DFT results

[r²SCAN] amorphous gallium zinc oxide with an atomic Ga:Zn ratio of 1:1, Ga atom (neighbours O at 1.81, 1.86 and 1.89 Å; nearest metal Zn at 2.54 Å; 2.2 Å from the defect) with the most spin in its sphere at an O vacancy holding one H (charge 0; as H on metal; the missing O was bonded to 1 Ga and 3 Zn; nearest metals Zn at 1.7 Å, Zn at 2.0 Å, Ga at 2.2 Å, Zn at 2.7 Å and Ga at 3.3 Å) (remark: not checked against measurements; a learned potential made the glass; this method's Ga and In couplings were 30 to 70% too small in two measured radicals; the isotropic part lacks core polarization; this form is never the stable one in HSE06): isotropic ⁶⁹Ga hyperfine coupling = 1463 MHz, principal ⁶⁹Ga hyperfine value (smallest in size) = 1396 MHz, principal ⁶⁹Ga hyperfine value (middle in size) = 1406 MHz, principal ⁶⁹Ga hyperfine value (largest in size) = 1587 MHz
[harmonic transition-state theory on RPBE//rev-vdW-DF2] (CH₃)₃CN ligand transfer from adsorbed Mo((CH₃)₃CN)(N(CH₃)₂) to the Mo(321) surface leaving adsorbed Mo(N(CH₃)₂): log10 of the backward rate constant in s⁻¹ (300 °C, per site at unit coverages) = 5.6
[r2SCAN-D4/SMD//B3LYP-D4 with no outer waters] aqueous conversion of [Al(C2H3O2)3(H2O)3] (octahedral, singlet, ligand bound by 3 carboxyl O) to [Al(C2H3O2)3(H2O)2] (octahedral, singlet, ligand bound by 4 carboxyl O), balanced by liquid water; ligand, in any protonation state: acetate (remark: not checked against measurements): standard Gibbs energy change at 25 °C = 10.3 kJ/mol
[a collision-limit estimate on PBE0-D3(BJ)] gas-phase reaction WO(NEt2)4 → WO(NEt2)3 + NEt2 (remark: not checked against measurements): log10 of an upper bound on the high-pressure rate constant in s⁻¹ (200 °C) = -1.5, log10 of an upper bound on the high-pressure rate constant in s⁻¹ (300 °C) = 2.7, log10 of an upper bound on the high-pressure rate constant in s⁻¹ (400 °C) = 5.6
[DD-PBE0 on HSE06 geometries] diamond cubic Si (Fd-3m), Ga on Si's site next to In on Si's site, charge -1, spin 1/2, about C3v symmetry, nucleus: Si with 3 Si at 2.33 to 2.34 Å and 1 In at 2.52 Å, 4.2 Å from the atom with the most spin, mean of 3 alike (remark: the isotropic part lacks core polarization): isotropic ²⁹Si hyperfine coupling a = -5.98 MHz, axial ²⁹Si hyperfine coupling b (A∥ = a + 2b) = -3.33 MHz
[PBEsol ΔSCF on r2SCAN+rVV10 geometries] hydroxylated α-Al2O3(0001), with 15.3 bridging OH per nm², O atom (in H2HfO2; bonded to H and Hf; one of 2 alike) of the adsorbed product of the step O-H* + O-Hf(OH)3* → (O)2Hf(OH)2* + H2O (earlier: HfCl4 binds at O-H and loses Cl as HCl, then H2O replaces the grafted group's Cl with OH, releasing HCl (three times)), coverage 0.73 per nm² (remark: not checked against measurements; the product may have lower forms): core-level O 1s binding-energy shift (relative to O bonded to 2 H in gaseous H2O) = -4.49 eV
[r2SCAN+rVV10] short-circuited Pt(001)/PbZr₀.₅Ti₀.₅O₃(001)/Pt(001) capacitor with a tetragonal P4mm film, 17 cation planes thick, ending in (Zr,Ti)O2, ordered alloy, fcc Pt strained to fit the film, abrupt single-domain model, planes counted from the interface that the polarization points away from (remark: not checked against measurements): out-of-plane polar cation-anion offset in cation plane 1 = 0.29 Å, out-of-plane polar cation-anion offset in cation plane 2 = 0.43 Å, out-of-plane polar cation-anion offset in cation plane 3 = 0.35 Å, out-of-plane polar cation-anion offset in cation plane 4 = 0.47 Å, out-of-plane polar cation-anion offset in cation plane 5 = 0.35 Å, out-of-plane polar cation-anion offset in cation plane 6 = 0.47 Å
[LAK on r2SCAN geometries] amorphous Ga₂O₃, Ga atom (neighbours O at 1.84, 1.89, 1.91, 1.91 and 2.30 Å; nearest metal Ga at 2.79 Å; 4.67 Å from the defect) at an O vacancy holding one H (charge 0; as H on metal; the missing O was bonded to 3 Ga; nearest metals Ga at 1.7 Å, Ga at 2.0 Å, Ga at 2.2 Å, Ga at 3.0 Å and Ga at 3.4 Å) (remark: a learned potential made the glass; this form is never the stable one in HSE06): net s spin on the atom (in its PAW sphere) = 0.005 electrons, net p spin on the atom (in its PAW sphere) = 0.004 electrons, net d spin on the atom (in its PAW sphere) = 0.001 electrons
[r2SCAN ΔSCF] non-crystalline InGaZnO₄ formed by cooling at 3 kelvin per picosecond, O atom (of a hydroxyl; neighbours In at 2.12 Å (which has 6 O), In at 2.14 Å (6 O); H at 0.980 Å; 0.98 Å from the defect) at interstitial H (charge +1; as a hydroxyl; nearest metals Ga at 2.5 Å, Ga at 2.5 Å, In at 2.7 Å, In at 2.7 Å and In at 3.0 Å) (remark: a learned potential made the glass; without the cell's charged background, about 0.2 eV higher per unit of positive charge): core-level O 1s binding-energy shift (relative to its element's mean in the defect-free film) = 1.29 eV
[rev-vdW-DF2//r2SCAN+rVV10] amorphous HfO₂ with 6.7×10¹⁴ OH/cm², reaction O-H* + Hf(NMe2)4 → O-Hf(NMe2)3* + HNMe2 (Hf(NMe2)4 = tetrakis(dimethylamido)hafnium) at a full inhibitor layer of trichloro(propyl)silane (bound by Si(nPr)Cl3 + H* → SiC3H7Cl2* + HCl; 2.5 per nm²), 1.19 nm² periodic slab model (remark: not checked against measurements; a surface atom is drawn up, over an unknown barrier; one patch of a glass that a learned potential made; other bonds change too; the separated products may be too high): reaction energy (from the separated reactants to the separated products) = -1.15 eV
[transition-state theory on r2SCAN+rVV10] methylated a-SiO₂ (SiOCH model) with 2.8 Si-CH₃ and 1.4 OH per nm², C6H6 adsorbed, 1.45 nm² slab cell, gas phase at 10 Pa (remark: not checked against measurements; one patch of a glass that a learned potential made; the slab may have a lower form): log10 of the equilibrium fractional coverage by the intact molecule, ignoring reactions (250 °C) = -6.2
[scalar-relativistic r2SCAN] neutral He atom interacting with a neutral Kr atom in vacuum, lowest of the calculated electronic states: energy of the next electron configuration found above the lowest (0.07 Å apart) = 0.72 eV, energy of the next electron configuration found above the lowest (0.1 Å apart) = 0.31 eV, energy of the next electron configuration found above the lowest (0.125 Å apart) = 0.16 eV, energy of the next electron configuration found above the lowest (0.15 Å apart) = 0.23 eV, energy of the next electron configuration found above the lowest (0.2 Å apart) = 0.41 eV, energy of the next electron configuration found above the lowest (0.25 Å apart) = 0.53 eV
[detailed balance with unit sticking on rev-vdW-DF2] SiF₃CH₃ adspecies on the Si termination of NbSi₂(101̄2) (remark: this method missed its lab check on binding energies): log10 of the desorption rate constant in s⁻¹ (200 °C) = 12.6, log10 of the desorption rate constant in s⁻¹ (300 °C) = 13.0, log10 of the desorption rate constant in s⁻¹ (400 °C) = 13.2
[transition-state theory on HSE06-D3(BJ)//r2SCAN+rVV10] amorphous TiO2 with 4.1 OH per nm², reaction O-H* + Ti(NMe2)4 → O-Ti(NMe2)3* + HNMe2 (Ti(NMe2)4 = tetrakis(dimethylamido)titanium), 1.46 nm² cell, gas at 10 Pa (remark: r2SCAN+rVV10 missed its lab check on sticking probabilities; an upper limit; no saddle was found; one patch of a glass that a learned potential made): log10 of the net rate per site in s⁻¹, ignoring competing reactions (150 °C) = 4.2, log10 of the net rate per site in s⁻¹, ignoring competing reactions (250 °C) = 4.2, log10 of the net rate per site in s⁻¹, ignoring competing reactions (350 °C) = 4.1, log10 of the net rate per site in s⁻¹, ignoring competing reactions (450 °C) = 4.1
[HSE] wurtzite AlN (P63mc), Ti on Al's site next to interstitial H, in its lowest form at each charge (remark: the pair may not be bound; not checked against measurements): change in formation energy at a hydrostatic volume change of -1.5% (charge +2, Fermi level at the valence band top) = 117 meV, change in formation energy at a hydrostatic volume change of +1.5% (charge +2, Fermi level at the valence band top) = -114 meV, change in formation energy at -2% biaxial strain in the (001) plane (charge +2, Fermi level at the valence band top) = -111 meV, change in formation energy at +2% biaxial strain in the (001) plane (charge +2, Fermi level at the valence band top) = 91 meV, change in formation energy at -1% strain under uniaxial stress along [100] in the most favourable orientation (charge +2, Fermi level at the valence band top) = -47 meV, change in formation energy at +1% strain under uniaxial stress along [100] in the most favourable orientation (charge +2, Fermi level at the valence band top) = -6 meV
[HSE06 (relaxed in HSE06)] Cl_O in amorphous In-Ga-Zn-O (In:Ga:Zn = 2:3:1), O site, originally CN = 4 with r(Ga–O) = 1.87, 2.04 Å and r(In–O) = 2.26, 2.41 Å (remark: a learned potential made the glass; not checked against measurements; one site in one model; may include the glass's own relaxation): transition level below conduction band (+1/-1) = -0.77 eV
[PBE0-D3(BJ)] gaseous ZrCl3(OPh): Zr-Cl distance (centre to ligand) = 2.337 Å, Zr-O distance (centre to ligand) = 1.881 Å, intrinsic atomic orbital charge on the central Zr = 1.37 e, Bader charge on the central Zr = 2.45 e
[r²SCAN] amorphous phase of In-Ga-Zn-O with 3:2:1 cation stoichiometry, Zn atom (bonded to 4 O; 1.68 Å from the defect) at an O vacancy (charge 0; the missing O was bonded to 2 In, 1 Ga and 1 Zn; nearest metals Zn at 1.7 Å, Ga at 1.7 Å, In at 2.6 Å, In at 3.0 Å and In at 3.7 Å) (remark: not checked against measurements; a learned potential made the glass; with the core hole its sign may differ): initial-state Zn 1s binding-energy shift (relative to its element's mean in the defect-free film) = 0.88 eV, initial-state Zn 1s binding-energy shift (relative to the same atom without the defect) = 0.63 eV
[RPBE//rev-vdW-DF2] SiO* + * → O* + Si* on W(110), with * a surface site (remark: not checked against measurements): reaction energy (each species adsorbed separately) = -1.05 eV
[r2SCAN+rVV10] (1̄11)-oriented monoclinic ZrO₂ after surface hydroxylation (4.5 × 10¹⁴ OH/cm² in bridging sites), C atom (bonded to H and 2 O, and to O of the surface) of intact adsorbed HCOOH, surface coverage 0.75 nm⁻² (remark: at best metastable, as a reacted form is lower; a bond of the surface opens): bond length C-H = 1.10 Å, shortest bond length C-O = 1.34 Å, longest bond length C-O = 1.42 Å, bond length C-O (to the surface) = 1.44 Å, height above the adsorbate-free surface's top heavy atom = 0.5 Å
[ωB97X-D3(BJ)] gaseous AlH2(OH2)⁺, singlet, cation of: aquadihydridoaluminium: zero-point energy = 1.065 eV, lowest harmonic wavenumber = 394 cm-1, highest harmonic wavenumber = 3814 cm-1
[r²SCAN] ZrO₂ in the polar orthorhombic Pca2_1 structure with Al replacing 3.12% and Gd replacing 3.12% of the cations, charge-balanced by vacancies on 1.56% of the O sites, zero stress, single Zr₃₀AlGdO₆₃ SQS, single domain, axis 1 ∥ long axis, axis 3 ∥ P (fluorite reference) (remark: not checked against measurements): piezoelectric constant d33 = -2.1 pm/V, piezoelectric constant d31 = -4.7 pm/V, piezoelectric constant d32 = -2.5 pm/V, piezoelectric constant d15 = -3.9 pm/V, piezoelectric constant d24 = 11.0 pm/V, piezoelectric constant d33,f of a clamped film (along c) = -4.07 pm/V
[LDA + Landauer transport] substitutional Co on Al sites at the Σ3 (111)[11̄0] STGB in CsCl-structured RuAl, solute coverage of 1.62 nm⁻² (remark: the same calculation in r2SCAN missed its lab check on pure metals' clean boundaries; what a magnetic solute adds depends strongly on the functional; may not be converged): specific resistance added to the clean boundary's = 0.23 fΩ m², specific resistance = 1.72 fΩ m², mean electron reflection probability = 70.5 %, Landauer conductance per area = 0.4095 ×10¹⁵ S/m²
[r²SCAN] amorphous phase of In-Ga-Zn-O with 2:1:1 cation stoichiometry, Zn atom (neighbours O at 1.88, 2.04, 2.18 and 2.21 Å; H at 1.93 Å; nearest metal Ga at 2.85 Å; 1.93 Å from the defect) at an O vacancy holding one H (charge +1; as H on metal; the missing O was bonded to 2 In and 2 Zn; nearest metals Zn at 2.0 Å, In at 2.2 Å, In at 2.2 Å, Zn at 2.5 Å and Zn at 3.5 Å) (remark: not checked against measurements; a learned potential made the glass; without the cell's charged background, about 0.2 eV higher per unit of positive charge; with the core hole its sign may differ): initial-state Zn 1s binding-energy shift (relative to its element's mean in the defect-free film) = 0.71 eV, initial-state Zn 1s binding-energy shift (relative to the same atom without the defect) = 0.81 eV